Simulation summary

1. Al3NiNb2 in R-3m: HSE06 enthalpy of formation -0.57 eV atom⁻¹
2. BeZn3Te2S2 in C2: TASK calculated band-gap energy 3.40 eV
3. ordered Sc2P0.5As0.5Bi in P2/m: SevenNet-0 (machine-learned potential) (remark: without LO-TO splitting) highest-frequency Γ mode without LO–TO splitting 297 1/cm
4. Sn2Cu in Fm-3m: PBEsol ħω_p (directional average) 8.823 eV, ⟨ρλ⟩ (orientational average) 8.259 10⁻¹⁶ Ω m²
5. TaLaSr2O6 in R-3: SevenNet-0 (machine-learned potential) enthalpy of formation -3.13 eV atom⁻¹
6. Pb2SrSe3 in P-3m1: AM05 cell volume per atom 29.7 Å3/atom
7. Sc2CF2 in P-3m1: HSE06+D3(BJ) elastic stiffness constant C33 59.84 GPa, elastic stiffness constant C44 76.28 GPa, VRH Poisson's ratio 0.193
8. CdSnZn2Te4 in I-4, -1.5% uniaxial strain along [001]: r2SCANh calculated band-gap energy 0.98 eV